First-principles data

MgZnPb2As4 (I-4); HISS; computed smallest direct gap 0.439 eV; harmonic mean of the directional hole effective masses 0.081 m_0
cubic IrRhCdPb (F$\bar{4}$3m); LDA+SOC (remark: without LO-TO splitting); top zone-centre optical mode 167 1/cm
tetragonal WTi (P4$_{2}$/mmc); r²SCAN; volume per atom 16 Å^3/atom
trigonal Hg$_{2}$ZnSe$_{3}$ (P3m1); DFT-LDA (remark: without LO-TO splitting); top zone-centre optical mode 230 1/cm
trigonal Zr$_{6}$CN$_{5}$ (P$\bar{3}$1m); r²SCAN; room-temperature resistivity 27 micro-ohm cm
tetragonal K$_{2}$PBr$_{5}$ (I4mm); r²SCAN; volume per atom 34 Å^3/atom
tetragonal MgScGe$_{2}$ (P4/mmm); MS-B86bl; E$_{f}$ -0.5 eV per atom
trigonal CaCo$_{2}$O$_{6}$ (P$\bar{3}$1m), +0.75% uniaxial deformation along [11$\bar{2}$0]; PBEsol+DMFT; maximum PM-phase persistent d-shell moment 1.400 μ_B; max. instantaneous d moment 2.001 μ_B; mass enhancement factor 2.810
hexagonal Zr$_{4}$AsN$_{2}$S (P$\bar{6}$m2); revTPSS; E$_{f}$ -1.6 eV per atom
rhombohedral Pb$_{5}$S$_{4}$Te (R$\bar{3}$m), (11$\bar{2}$0) biaxial strain, ε = -1%; PBE0; computed smallest direct gap 1.392 eV; strain energy 1.809 meV atom⁻¹; mean in-plane stress (negative in compression) -1.049 GPa
4H-SiC, +0.8% uniaxial deformation along [11$\bar{2}$0]; PET-OMAD-S+D3(BJ) (machine-learned potential); strain energy 0.911 meV atom⁻¹; longitudinal stress in uniaxial tension (+) or compression (−) 3.583 GPa
Cu3PTe4 (P-43m); GGA-PBEsol; lowest optical phonon frequency at Γ (imaginary shown as negative) 49.25 1/cm
orthorhombic Mn$_{2}$SnSe$_{4}$ (Cmmm); optB86b-vdW; magnetization M 0.0 Bohr magnetons per atom
MgZn4S5 (I-4m2); PET-MAD-S 1.6 (machine-learned potential); C44 42.24 GPa; Poisson's ratio (Voigt–Reuss–Hill average) 0.313; longitudinal wave speed c$_{L}$ in a polycrystal 5.545 km s⁻¹; polycrystalline shear wave velocity 2.893 km s⁻¹; θ$_{D}$ from elastic constants 354.1 K
pyrite-type PtN$_{2}$, +1.5% uniaxial deformation along [001]; r²SCAN; lowest optical phonon frequency at Γ (imaginary shown as negative) 176.2 1/cm; mean high-frequency relative permittivity 18.63; direction-averaged n(0) 4.316
In2ZrF6 (P-3m1); DD-RSH-CAM; computed energy gap 4.8 eV